DFT results

Calculations on Y in hcp Ru at the symmetric tilt grain boundary with boundary plane (101̄2) and rotation axis [12̄10] (most open Ru substitutional site, solute coverage 1/0.69 nm⁻²) with r2SCAN (remark: this method missed its lab check) yield a solute binding energy relative to a substitutional site in bulk Ru, negative if bound of -1.51 eV.
With r2SCAN on r2SCAN+rVV10 geometries, we obtain for the adsorbed product of the step O-H* + AlEt3 → O-AlEt2* + C2H6 on Ta₂O₅ (amorphous, 4.7 surface OH per nm²) (adsorption density 0.79 nm⁻²) (remark: one small patch, and a learned potential made the glass; the surface is metastable, as it has a lower form; the product may have lower forms) a vacuum level (VL) shift due to the adsorbate, referenced to the adsorbate-free surface of 0.47 eV.